Computed values

Q: What does transition-state theory on r²SCAN+rVV10 give for the reaction Ru(tmm)(CO)3 → Ru(tmm)(CO)2* + CO* (Ru(tmm)(CO)3 = tricarbonyl(trimethylenemethane)ruthenium) at a full inhibitor layer of pinacolborane (bound by HBpin → BC6H12O2* + ½ H2; 2.5 per nm²), less one molecule per cell, on bare Ru(0001) (1.57 nm² cell, gas at 10 Pa) (remark: not checked against measurements; from a constrained structure, not a true saddle; the product can fall back, so it assumes a further step that takes 1 s; with estimated vibrations)?
A: The log10 of the net rate per site in s⁻¹ at 150 °C, for this reaction in the absence of competing ones is 1.4, the log10 of the net rate per site in s⁻¹ at 250 °C, for this reaction in the absence of competing ones is 1.2 and the log10 of the net rate per site in s⁻¹ at 350 °C, for this reaction in the absence of competing ones is 1.0.

Task: estimate the optB88-vdW//r²SCAN+rVV10 result for the reaction [C2H2N3]* + HfCl4 → Cl* + [C2H2N3]HfCl3* at a full inhibitor layer of 1,2,4-triazole (bound by triazole + OH* → C2H2N3* + H2O; 4.2 per nm²) on amorphous HfO2 with 6.7 OH/nm² (cell footprint 1.19 nm²) (remark: not checked against measurements; one patch of a glass that a learned potential made).
Answer: reaction energy from the separated reactants to the adsorbed products -1.50 eV

Q: What does optB88-vdW//r²SCAN+rVV10 give for the reaction NiCp2 → Ni(C5H5)* + C5H5* (NiCp2 = bis(cyclopentadienyl)nickel) at a full inhibitor layer of butanethiol (bound by BuSH → C4H9S* + ½ H2; 5.6 per nm²) on TiN(100) (clean surface) (cell footprint 1.78 nm²) (remark: not checked against measurements; from a constrained structure, not a true saddle; the inhibitors move aside, over an unknown barrier; the reference layer relaxed to a lower form)?
A: The ETS − E(separated reactants) is 6.13 eV, the activation barrier from the adsorbed state is 6.67 eV and the ETS(inhibited) − ETS(uninhibited), each at its best site is 7.85 eV.

Q: What does transition-state theory on ωB97M-V//r²SCAN+rVV10 give for the reaction O-H* + Y(MeCp)3 → O-Y(MeCp)2* + MeCpH (Y(MeCp)3 = tris(methylcyclopentadienyl)yttrium) at a full inhibitor layer of (dimethylamino)trimethylsilane (bound by SiMe3(NMe2) + H* → SiC3H9* + C2H7N; 2.8 per nm²), less one molecule per cell, on amorphous SiO2 with 4.1 OH/nm² (at a gas pressure of 10 Pa, in a 1.45 nm² simulation cell) (remark: not checked against measurements; one patch of a glass that a learned potential made; the slab has a lower form; with estimated vibrations)?
A: The log10 of the net rate per site in s⁻¹ at 150 °C, for this reaction in the absence of competing ones is -1.2, the log10 of the net rate per site in s⁻¹ at 250 °C, for this reaction in the absence of competing ones is -1.6 and the log10 of the net rate per site in s⁻¹ at 350 °C, for this reaction in the absence of competing ones is -1.8.

Task: estimate the transition-state theory on optB88-vdW//r²SCAN+rVV10 result for the reaction Hf(MeCp)2Me2 → C14H19Hf* + H* (by C-H scission; Hf(MeCp)2Me2 = dimethylbis(methylcyclopentadienyl)hafnium) at a full inhibitor layer of aniline (bound by aniline → C6H6N* + ½ H2; 2.7 per nm²), less one molecule per cell, on bare W(110) (1.48 nm² cell, gas at 10 Pa) (remark: not checked against measurements; with estimated vibrations).
Answer: Arrhenius activation energy for reaction from the adsorbed state (250 °C) 0.32 eV, log10[k(250 °C)/s⁻¹] for the adsorbed precursor state reacting 8.2, base-10 logarithm of the reverse rate coefficient in s⁻¹ at 250 °C 4.2 and log10 of the reactive sticking probability at 250 °C 0.0

Q: What does transition-state theory on rev-vdW-DF2//r²SCAN+rVV10 give for tris(tert-butoxy)(hydroxy)silane adsorbed on a full inhibitor layer of butanethiol (bound by BuSH → C4H9S* + ½ H2; 6.1 per nm²), less one molecule per cell, on bare Cu(111) slab (at a gas pressure of 10 Pa, in a 1.48 nm² simulation cell) (remark: not checked against measurements; with estimated vibrations)?
A: The log10 θeq of the intact molecule at 250 °C, neglecting reactions is -11.2.

Task: estimate the transition-state theory on rev-vdW-DF2//r²SCAN+rVV10 result for the reaction MoCl5 → MoCl4* + Cl* at a full inhibitor layer of octylphosphonic acid (bound by OctPO3H2 → OctPO3H2*; 4.5 per nm²), less one molecule per cell, on amorphous Al2O3 with 7.2 OH/nm² (at a gas pressure of 10 Pa, in a 1.11 nm² simulation cell) (remark: not checked against measurements; a product has no bond to the surface, and might desorb; a surface atom is drawn up, over an unknown barrier; an unconfirmed saddle; one patch of a glass that a learned potential made; the reference layer relaxed to a lower form; the slab has a lower form; with estimated vibrations).
Answer: log10 of the net rate per site in s⁻¹ at 250 °C, for this reaction in the absence of competing ones -13.6, log10 of the net rate per site in s⁻¹ at 400 °C, for this reaction in the absence of competing ones -11.1 and log10 of the net rate per site in s⁻¹ at 550 °C, for this reaction in the absence of competing ones -9.7

Q: What does RPBE//r²SCAN+rVV10 give for the reaction C8H17S* + H2 → OctSH + H* at a full inhibitor layer of 1-octanethiol (bound by OctSH → C8H17S* + ½ H2; 5.9 per nm²) on bare Mo(110) slab (cell footprint 1.54 nm²) (remark: r2SCAN+rVV10 missed its lab check on layers' densities and losses)?
A: The reaction energy from the separated reactants to the adsorbed products is 0.54 eV, the reaction energy from the separated reactants to the separated products is -0.82 eV and the desorption energy E_des of the gas-phase product is -1.37 eV.